First-principles data

At the HSEsol level, BaMg2Si2 (space group I4/mmm) shows a theoretical E_gap of 0.00 eV.
In experiments on Zn2GeO4 (willemite, R-3), the band gap is 4.6 eV. At the DD-r²SCANH level, cubic spinel Zn2GeO4 (space group Fd-3m) shows a theoretical E_gap of 4.18 eV.
According to HSEsol, the (010) surface of Hf6CoPd2 (space group Amm2) (6.9 Å film) has a theoretical E_gap of 0.00 eV.
According to LAK, S3Sr (space group Aea2) has a theoretical E_gap of 1.65 eV.
According to MN15-L, Ba2BiHg2K2Sb (space group P-4m2) has a theoretical E_gap of 0.76 eV.
At the DFT (r2SCAN) level, the Bi3Sr2(001) surface (space group Pnna) (6.6 Å film) shows a theoretical E_gap of 0.00 eV.
According to HSEsol, the Ge2IrMo2Ni(001) surface (space group P-4m2) (6.3 Å film) has a theoretical E_gap of 0.00 eV.
According to hybrid DFT (HSE06), BiNa2Rb (space group Pmmn) has a theoretical E_gap of 0.25 eV.
At the MS0 level, the (0001) surface of Ru3Co (space group P63/mmc) (8.3 Å film) shows a theoretical E_gap of 0.00 eV.
At the DFT-PBEsol level, the Co3Fe(100) surface (space group I4/mmm) (7.0 Å film) shows a theoretical E_gap of 0.00 eV.
At the DFT (r2SCAN) level, a (10-10) slab of Al3Co2Hf3Rh (about 12 Å thick (on the ordered crystal's own axes), with Ti for the outermost Hf) shows a theoretical E_gap of 0.00 eV.
At the ωB97X level, TiFeAl2 (space group F-43m) shows a theoretical E_gap of 5.03 eV.
At the MVS level, Li3NbO4 (space group I4/mmm) shows a theoretical E_gap of 1.75 eV.
According to SG4, a 2D slab of NiSe6V2 (space group C2/m) (1 layer) has a theoretical E_gap of 0.00 eV.
At the hybrid DFT (HSE06) level, the Li2RaSe4Sn(100) surface (space group I-42m) (7.1 Å film) shows a theoretical E_gap of 3.01 eV.
At the DFT (r2SCAN) level, a (10-10) slab of InNSc2 (about 14 Å thick (on the ordered crystal's own axes)) shows a theoretical E_gap of 0.00 eV.